Computed values

* adsorbate-free Ir(111), surface Ir atom (bonded to 9 Ir, and to C of the adsorbate; 0.1 Å above the adsorbate-free surface's top heavy atom) beside the adsorbed product of the step OMe* → O* + CH3* (earlier: OMe is adsorbed alone), coverage = 0.98/nm2: PBEsol ΔSCF on r2SCAN+rVV10 geometries (remark: the product may have lower forms) BE(Ir 4f7/2) relative to the Fermi edge with single-line experimental calibration 60.44 eV, XPS chemical shift of Ir 4f7/2 from the substrate component -0.36 eV